According to r2SCAN, orthorhombic Sr3Pd3GaSn2 [Amm2] has a density of 6.893 g/cm³, a mean distance to the nearest neighbour of 2.927 Å, a lattice constant a of 4.376 Å, a lattice constant b of 13.16 Å, a lattice constant c of 7.442 Å and a mean distance from Ga to its 6 nearest neighbours of 2.929 Å.
According to HSE06, the scheelite holmium vanadate (001) surface (11.1 Å thick) has a largest spin moment on one atom of 3.942 μB.
At the PBEsol level, monoclinic NbAu5 [P2/m] shows an elastic Debye temperature of 186.4 K.
According to PBEsol, a Be-for-B substitution (Be_{B}) in rhombohedral Eu3B2O6 [R-3c] (1-in-8 replacement) has a net spin moment of the cell of 83 μB and a largest spin moment on one atom of 6.683 μB.
According to r2SCAN, a Ga-for-Zn substitution (Ga_{Zn}) in monoclinic Ag2ZnSiO4 [Pc] (1-in-4 replacement) has a lattice constant a of 5.446 Å, a lattice constant b of 5.465 Å, a lattice constant c of 8.826 Å, a mean distance from the doped site to its 4 nearest neighbours of 1.842 Å and a change in volume per atom of 0.594 %.
At the r2SCAN level, neutral S on the Se site (S_{Se}) (site 2 of 3) in orthorhombic Zn7SSe6 [Imm2] (supercell size: 28 atoms) shows a calculated widest gap near the Fermi level of 1.902 eV and a calculated gap between filled and empty levels of 1.902 eV.
At the PBEsol level, hexagonal Mg3La3Au2In [P-62m] shows a bulk modulus of 58 GPa.
At the PBEsol level, the neutral Te vacancy (V_{Te}) in trigonal HgZn2Se2Te [P3m1] (supercell size: 24 atoms) shows a calculated widest gap near the Fermi level of 0.705 eV and a calculated gap between filled and empty levels of 0.705 eV.